DFT results

- chalcopyrite copper gallium sulfide, Se replacing S, site fraction 1/16: DFT-PBEsol energy of substitution 0.36 eV
- CaAu (Cmcm, orthorhombic): HSEsol average DOS within approximately ±0.4 eV of the Fermi level 0.423 states/eV per atom
- Ruddlesden–Popper Sr3Ti2O7 (I4/mmm, tetragonal), Ni replacing Ti, site fraction 1/4: DFT-HSE06 computed highest occupied to lowest unoccupied eigenvalue gap 1.631 eV
- vanadium oxytrifluoride (VOF3), 2D sheet: DFT-r2SCAN electron affinity χ 6.38 eV
- In3Ga21Te10Br2S12 (P3, trigonal), long dopant–dopant distance: HSE06+D3(BJ) computed highest occupied to lowest unoccupied eigenvalue gap 0.000 eV
- Cu4MnSe4 (I-42m, tetragonal): PBEsol+DMFT maximum dynamically screened moment of a d shell in the paramagnetic state 3.780 μ_B, maximum equal-time d-shell moment 3.917 μ_B
- SrPdBi2O6 (R3), Si substituting for Bi (site 2 of 2), 1 in 8: DSH computed largest energy gap near the Fermi level 1.138 eV, computed highest occupied to lowest unoccupied eigenvalue gap 0.565 eV, total spin moment per cell 1 μ_B, maximum local spin moment 0.308 μ_B
- Ag2CoAlF7 (Imma, orthorhombic), neutral F vacancy (next to 1 Al), simulation box of 44 atoms: DFT-r2SCAN (remark: doubtful) computed largest energy gap near the Fermi level 1.020 eV
- Pd5HgSe (P4/mmm, tetragonal), neutral Hg vacancy, simulation box of 28 atoms: DFT-r2SCAN mean outward displacement of first-shell atoms from the defect site -0.051 Å, largest displacement of a host atom 0.058 Å
- ZrAuZn2 (F-43m, cubic): DFT-r2SCAN average DOS within approximately ±0.4 eV of the Fermi level 0.321 states/eV per atom
- YMoN3(110) surface (P2_1/m, monoclinic), 8.9 Å thick film: r²SCAN+rVV10 ionization potential (IP) 5.59 eV
- HoMn2Si2(100) surface (I4/mmm, tetragonal), 3.8 Å thick film: DFT-r2SCAN (remark: doubtful: the cell isn't fully relaxed) work function φ 4.02 eV
- TaRh2 (I41/amd), (001) surface, 6.0 Å film: DFT-PBEsol average DOS within approximately ±0.2 eV of the Fermi level 0.627 states/eV per atom
- Rh3In (I4/mmm, tetragonal): DFT-PBEsol average DOS within approximately ±0.4 eV of the Fermi level 1.034 states/eV per atom
- Pb3SSeTe(110) surface (C2/m, monoclinic), 12.4 Å thick film: r²SCAN+rVV10 surface energy γ 0.40 J m-2
- Hf3Zr3CN3 (P1, triclinic), Sn replacing Zr (next to 2 C and 4 N), site fraction 1/9: r²SCAN+SOC average DOS within approximately ±0.4 eV of the Fermi level 0.448 states/eV per atom
- La2AlGa (Cmcm, orthorhombic): DFT-PBEsol polycrystalline P-wave velocity 4.175 km s⁻¹, polycrystalline shear wave velocity 2.430 km s⁻¹, θD from the mean sound velocity 275.5 K
- La3FeO6 (Cmc21): LDA+U maximum local spin moment 3.988 μ_B
- MgY8S4 (I4/m), (101) surface, 3.7 Å film: DFT-PBEsol average DOS within approximately ±0.2 eV of the Fermi level 1.484 states/eV per atom
- NaLi2CrO4 (I-42m), (100) surface, 7.5 Å film: DFT-HSE06 maximum local spin moment 0.901 μ_B
- LaPt6Ga4 (P-6m2, hexagonal): DFT-PBEsol average DOS within approximately ±0.4 eV of the Fermi level 0.408 states/eV per atom
- CaPd2GeSi (I4mm, tetragonal): DFT-PBEsol lowest Γ-point phonon frequency excluding acoustic modes (imaginary reported as negative) 104.9 cm⁻¹
- TaMnTe2, neutral Te-on-Mn antisite in a sheet, 32-atom cell: HSEsol (remark: doubtful: the k-mesh, or the interpolation on it, may be too coarse) total spin moment per cell 15.12 μ_B
- CoCu3(010) surface (C2/m, monoclinic), 3.7 Å thick film: DFT-PBEsol work function φ 4.56 eV
- SnPtO4(100) surface (Cmmm, orthorhombic), 13.1 Å thick film: HSEsol ionization potential (IP) 8.10 eV
- RhPt2Sn4 (C2/m, monoclinic): PET-OMat-S (machine-learned potential) cell volume per atom 21.5 A^3/atom
- Ga5AlNP5 (Pm, monoclinic): DD-r²SCANH computed largest energy gap near the Fermi level 1.156 eV, computed highest occupied to lowest unoccupied eigenvalue gap 1.156 eV
- Au2Ag3Zn6(100) surface (C2/m, monoclinic), 6.2 Å thick film: r²SCAN+SOC (remark: doubtful: it includes the strain energy of another functional's geometry) surface energy γ 0.77 J m-2
- Mg4Ag3(100) surface (I4/mmm, tetragonal), 6.6 Å thick film: DFT-PBEsol work function φ 3.44 eV
- BaLu2O4 (Fd-3m, cubic): DFT-r2SCAN lattice parameter a 9.788 Å
- CaZn2GaSi (I-4m2, tetragonal): PET-OMat-S (machine-learned potential) elastic stiffness constant C44 7.84 GPa, VRH Poisson's ratio 0.374, polycrystalline P-wave velocity 4.010 km s⁻¹, polycrystalline shear wave velocity 1.798 km s⁻¹, θD from the mean sound velocity 226.3 K
- In3Ga2PAs4 (Cm, monoclinic): SevenNet-l3i5 (machine-learned potential) lowest Γ-point phonon frequency excluding acoustic modes (imaginary reported as negative) 55.84 cm⁻¹